| Crystal | Space group | Case | Theory | Average lattice thermal conductivity at room temperature for a grain size of 20 nm (BTE, machine-learning potential) [W/m·K] |
|---|---|---|---|---|
| monoclinic N3PTi | C2/m, No. 12 | temperature: 300, grain: 20 | Boltzmann equation in PET-MAD, on a structure that the potential relaxed and DFT didn't | 7.52 |